Calculations on uzonite (As4S5) with PBEsol+D3(BJ) (remark: doubtful: it includes the strain energy of another functional's geometry) yield a formation energy of -0.14 eV/atom.